Simulation summary

Calculations on AgZnGaTe3 in C222_1, orthorhombic with DD-RSH-CAM with spin-orbit coupling yield a calculated band gap of 1.5 eV.
Calculations on ScAg3Hg2O2 in P-3m1, trigonal with r2SCAN meta-GGA yield a density of 9.90 g/cm³, a cohesive energy of 3.61 eV/atom and a states at Fermi level of 0.19 per eV per atom.
Calculations on K3TlF4 in Pm-3m, cubic with r2SCAN meta-GGA yield a volume of 20 Å³/atom.
With r2SCAN meta-GGA, we obtain for BaMn2Bi2 in P-3m1, trigonal a density-of-states mass of the electrons of 1.82 mₑ, an electron mass in the lightest direction of 0.53 mₑ, an electron mass in the heaviest direction of 1.35 mₑ, an electrons' distance to the next band at their edge of 0.96 eV, a density-of-states mass of the holes of 0.81 mₑ and a hole mass in the lightest direction of 0.30 mₑ.